Crystal	System	Functional	Remark	Adsorbate-induced vacuum level shift relative to the adsorbate-free surface [eV]
pristine Si0.5Ge0.5(100) with buckled dimers in a p(2×2) arrangement	intact adsorbed SiMe3(NHSiMe3), coverage 0.82 per nm²	r²SCAN on r²SCAN+rVV10 geometries	one random arrangement of the alloy	-1.39
hydroxyl-covered wurtzite-type ZnO(0001) bearing 5.6 bridge-bonded OH groups per square nanometer	intact adsorbed BCl3, coverage 0.92 per nm²	r²SCAN on r²SCAN+rVV10 geometries	the slab has an unscreened polarization field; at best metastable, as a reacted form is lower; a bond of the surface opens	2.03
clean m-HfO2(001)	intact adsorbed ZrCl4, coverage 0.95 per nm²	r²SCAN on r²SCAN+rVV10 geometries	the surface is metastable, as it has a lower form; partly dissociated, with a bond stretched by over 18%; a bond of the surface opens	0.82